DFT results

| Formula | Symmetry | System | Method | Remark | Isotropic ²⁹Si hyperfine coupling a [MHz] | Axial ²⁹Si hyperfine coupling b (A∥ = a + 2b) [MHz] |
|---|---|---|---|---|---|---|
| α-quartz SiO₂ | - | Hᵢ-B_Si pair, charge +1, spin 1/2, about C1 symmetry, nucleus: Si with 4 O at 1.60 to 1.65 Å, 3.39 Å from the atom with the most spin | PBEsol on HSE06 geometries | HSE06, which gave the structure, may spread the hole too far; the isotropic part lacks core polarization | 9.27 | -0.52 |
| diamond cubic Si | Fd-3m | In on Si's site next to interstitial C, charge 0, spin 1/2, about Cs symmetry, nucleus: Si with 4 Si at 2.33 to 2.36 Å, 3.16 Å from the atom with the most spin, mean of 2 alike | HSE06 hybrid DFT | sensitive to the k-mesh; rough, as it's sensitive to the k-mesh; the isotropic part lacks core polarization | -34.6 | -4.81 |
| 4H-SiC | #186 | Nᵢ-P_Si pair, 4H polytype, charge +1, spin 1/2, on the quasi-cubic site of Si, about C1 symmetry, nucleus: Si with 1 N at 1.72 Å and 3 C at 1.84 to 1.91 Å, 2.53 Å from the atom with the most spin, mean of 2 alike | HSE06 hybrid DFT | the isotropic part lacks core polarization | -71.2 | -5.10 |
| Si2N2O | Cmc21 | vacancy of O next to a vacancy of O, charge -1, spin 1/2, about Cs symmetry, nucleus: Si with 3 N at 1.76 to 1.83 Å and 1 Si at 2.44 Å, with the most spin, mean of 2 alike | DD-PBE0 on HSE06 geometries | the isotropic part lacks core polarization | 9.40 | -10.1 |
| β-Si₃N₄ | - | Oᵢ-C_N pair, charge +2, spin 1/2, on the N site with 3 Si at a mean 1.73 Å, about C1 symmetry, nucleus: Si with 4 N at 1.71 to 1.94 Å, 2.79 Å from the atom with the most spin | DD-PBE0 on HSE06 geometries | the isotropic part lacks core polarization | -56.9 | -4.58 |
| zircon (ZrSiO₄) | - | v_Zr, charge +1, spin 1/2, about C1 symmetry, nucleus: Si with 4 O at 1.62 to 1.63 Å, 3.47 Å from the atom with the most spin | DD-PBE0 on HSE06 geometries | the state is in doubt; the isotropic part lacks core polarization | 0.90 | -0.38 |